DFT results

At the HSE06 on r²SCAN geometries level, a Zn atom (bonded to 4 O; 3.61 Å from the defect) at an O vacancy (charge +2; the missing O was bonded to 2 In and 1 Ga; nearest metals In at 2.1 Å, In at 2.5 Å, Ga at 2.6 Å, Ga at 3.2 Å and Zn at 3.6 Å) in InGaZnO4 in a low-density amorphous state at 5.53 g/cm³ (remark: such values missed their lab check; a learned potential made the glass; includes a lasting rearrangement of the glass) shows a nuclear quadrupole coupling constant C_Q of ⁶⁷Zn of -13.5 MHz.
According to r2SCAN, a Zn atom (bonded to 5 O; 3.90 Å from the defect) at interstitial H (charge -1; as H on metal; nearest metals Zn at 1.6 Å, Zn at 1.7 Å, In at 2.9 Å, In at 3.1 Å and Zn at 3.3 Å) in amorphous In-Ga-Zn oxide (In:Ga:Zn = 2:1:3) (remark: such values missed their lab check; a learned potential made the glass; usually not the lowest form at this charge) has a nuclear quadrupole coupling constant C_Q of ⁶⁷Zn of 19.5 MHz and an asymmetry parameter η of the electric field gradient tensor of 0.87.
According to HSE06 on r²SCAN geometries, a Zn atom (bonded to 4 O; 3.82 Å from the defect) at an O vacancy holding one H (charge -1; as H on metal; the missing O was bonded to 2 In, 1 Ga and 1 Zn; nearest metals Zn at 1.9 Å, Ga at 2.0 Å, In at 2.1 Å, In at 2.4 Å and Ga at 3.4 Å) in a-In–Ga–Zn–O with cation ratio In:Ga:Zn = 3:1:2 (remark: such values missed their lab check; a learned potential made the glass; it may ionize in a larger cell; metals trap two of the electrons, and in HSE06 such forms are almost never as stable as charge +1) has a nuclear quadrupole coupling constant C_Q of ⁶⁷Zn of -20.8 MHz.
At the LAK on r²SCAN geometries level, a Zn atom (bonded to 4 O; 2.45 Å from the defect) at interstitial H (charge +1; as a hydroxyl; nearest metals Zn at 2.4 Å, Zn at 2.6 Å, Zn at 2.6 Å, Zn at 2.6 Å and Zn at 2.7 Å) in amorphous oxide of Ga and Zn in the atomic ratio 1:5 (remark: such values missed their lab check; a learned potential made the glass) shows a nuclear quadrupole coupling constant C_Q of ⁶⁷Zn of -11.4 MHz.
At the LAK on r²SCAN geometries level, a Zn atom (bonded to 4 O; 3.21 Å from the defect) at an O vacancy (charge +2; the missing O was bonded to 2 In and 2 Zn; nearest metals In at 2.0 Å, In at 2.2 Å, Zn at 2.7 Å, Zn at 3.2 Å and Zn at 3.7 Å) in a-In–Ga–Zn–O with cation ratio In:Ga:Zn = 1:3:2 (remark: such values missed their lab check; a learned potential made the glass) shows a nuclear quadrupole coupling constant C_Q of ⁶⁷Zn of 31.2 MHz.
At the HSE06 on r²SCAN geometries level, a Zn atom (bonded to 3 O; to 4 O without the defect; 3.39 Å from the defect) at an O vacancy holding one H (charge -1; as H on metal; the missing O was bonded to 1 In, 1 Ga and 2 Zn; nearest metals Zn at 1.9 Å, Ga at 1.9 Å, In at 2.2 Å, Zn at 2.3 Å and Zn at 3.4 Å) in amorphous In-Ga-Zn oxide (In:Ga:Zn = 5:1:6) (remark: such values missed their lab check; a learned potential made the glass; it may ionize in a larger cell; metals trap two of the electrons, and in HSE06 such forms are almost never as stable as charge +1) shows a nuclear quadrupole coupling constant C_Q of ⁶⁷Zn of 11.0 MHz.
According to r2SCAN, a Zn atom (bonded to 4 O; 3.03 Å from the defect) at an O vacancy (charge +2; the missing O was bonded to 2 Ga and 2 Zn; nearest metals Ga at 1.8 Å, Zn at 2.3 Å, Zn at 2.6 Å, Ga at 2.6 Å and Zn at 3.0 Å) in amorphous oxide of Ga and Zn in the atomic ratio 2:1 (remark: such values missed their lab check; a learned potential made the glass; includes a lasting rearrangement of the glass) has a nuclear quadrupole coupling constant C_Q of ⁶⁷Zn of -20.6 MHz and an asymmetry parameter η of the electric field gradient tensor of 0.70.
According to HSE06 on r²SCAN geometries, a Zn atom (bonded to 3 O at 1.88 to 1.99 Å) in amorphous In-Zn oxide (In:Zn = 1:3) (defect-free, quenched sample 4) (remark: such values missed their lab check; a learned potential made the glass) has a nuclear quadrupole coupling constant C_Q of ⁶⁷Zn of 48.9 MHz.
According to r2SCAN, a Zn atom (bonded to 4 O; 2.96 Å from the defect) at interstitial H (charge +1; as a hydroxyl; nearest metals Zn at 2.4 Å, In at 2.7 Å, Ga at 2.8 Å, In at 2.8 Å and Zn at 3.0 Å) in a-In–Ga–Zn–O with cation ratio In:Ga:Zn = 5:1:3 (remark: such values missed their lab check; a learned potential made the glass) has a nuclear quadrupole coupling constant C_Q of ⁶⁷Zn of 17.3 MHz and an asymmetry parameter η of the electric field gradient tensor of 0.21.
According to r2SCAN, a Zn atom (bonded to 4 O at 1.97 to 1.99 Å) in a-In–Ga–Zn–O with cation ratio In:Ga:Zn = 1:3:6 (defect-free, quenched sample 4) (remark: such values missed their lab check; a learned potential made the glass) has a nuclear quadrupole coupling constant C_Q of ⁶⁷Zn of -9.6 MHz and an asymmetry parameter η of the electric field gradient tensor of 0.29.
At the r2SCAN level, a Zn atom (neighbours O at 1.98, 2.06, 2.09 and 2.19 Å; H at 1.81 Å; nearest metal In at 3.15 Å; 1.81 Å from the defect) at interstitial H (charge -1; as H on metal; nearest metals Zn at 1.8 Å, In at 1.9 Å, Ga at 2.9 Å, Zn at 3.1 Å and In at 3.1 Å) in amorphous In-Ga-Zn oxide (In:Ga:Zn = 3:2:1) (remark: such values missed their lab check; a learned potential made the glass; usually not the lowest form at this charge; the sign means little, as η is near 1) shows a nuclear quadrupole coupling constant C_Q of ⁶⁷Zn of -6.0 MHz and an asymmetry parameter η of the electric field gradient tensor of 0.93.
According to r2SCAN, a Zn atom (bonded to 4 O; 3.36 Å from the defect) at an O vacancy (charge +2; the missing O was bonded to 4 Zn; nearest metals Zn at 2.0 Å, Zn at 2.1 Å, Zn at 2.2 Å, Zn at 2.8 Å and Zn at 3.3 Å) in a-In–Ga–Zn–O with cation ratio In:Ga:Zn = 1:1:4 (remark: such values missed their lab check; a learned potential made the glass) has a nuclear quadrupole coupling constant C_Q of ⁶⁷Zn of 16.2 MHz and an asymmetry parameter η of the electric field gradient tensor of 0.08.
According to HSE06 on r²SCAN geometries, a Zn atom (bonded to 4 O; 3.18 Å from the defect) at an O vacancy (charge +2; the missing O was bonded to 2 In and 2 Zn; nearest metals In at 2.0 Å, Zn at 2.4 Å, In at 2.5 Å, Zn at 3.2 Å and Zn at 3.3 Å) in a-In–Ga–Zn–O with cation ratio In:Ga:Zn = 1:1:2 (remark: such values missed their lab check; a learned potential made the glass; includes a lasting rearrangement of the glass) has a nuclear quadrupole coupling constant C_Q of ⁶⁷Zn of -10.8 MHz.
According to r2SCAN, a Zn atom (bonded to 3 O; to 4 O without the defect; 1.95 Å from the defect) at an O vacancy (charge 0; the missing O was bonded to 4 Zn; nearest metals Zn at 1.5 Å, Zn at 1.8 Å, Zn at 2.0 Å, Zn at 2.4 Å and Zn at 3.2 Å) in amorphous oxide of In and Zn in the atomic ratio 1:5 (remark: such values missed their lab check; a learned potential made the glass; the sign means little, as η is near 1) has a nuclear quadrupole coupling constant C_Q of ⁶⁷Zn of -17.2 MHz and an asymmetry parameter η of the electric field gradient tensor of 0.94.
According to LAK on r²SCAN geometries, a Zn atom (bonded to 4 O; 2.53 Å from the defect) at interstitial H (charge -1; as a hydroxyl; nearest metals Zn at 2.5 Å, Ga at 2.8 Å, In at 2.8 Å, In at 3.0 Å and In at 3.0 Å) in amorphous In-Ga-Zn oxide (In:Ga:Zn = 2:1:1) (remark: such values missed their lab check; a learned potential made the glass; it may ionize in a larger cell; metals trap two of the electrons, and in HSE06 such forms are almost never as stable as charge +1) has a nuclear quadrupole coupling constant C_Q of ⁶⁷Zn of 35.4 MHz.
At the HSE06 on r²SCAN geometries level, a Zn atom (bonded to 4 O; 3.46 Å from the defect) at interstitial H (charge +1; as a hydroxyl; nearest metals Zn at 2.3 Å, Zn at 2.4 Å, In at 2.4 Å, Zn at 2.4 Å and In at 2.8 Å) in amorphous oxide of In and Zn in the atomic ratio 1:2 (remark: such values missed their lab check; a learned potential made the glass) shows a nuclear quadrupole coupling constant C_Q of ⁶⁷Zn of 33.6 MHz.
At the r2SCAN level, a Zn atom (bonded to 5 O; 3.74 Å from the defect) at interstitial H (charge -1; as H on metal; nearest metals In at 1.9 Å, In at 1.9 Å, Ga at 2.7 Å, Zn at 3.0 Å and Zn at 3.0 Å) in a-In–Ga–Zn–O with cation ratio In:Ga:Zn = 3:1:1 (remark: such values missed their lab check; a learned potential made the glass; usually not the lowest form at this charge; includes a lasting rearrangement of the glass) shows a nuclear quadrupole coupling constant C_Q of ⁶⁷Zn of -20.8 MHz and an asymmetry parameter η of the electric field gradient tensor of 0.41.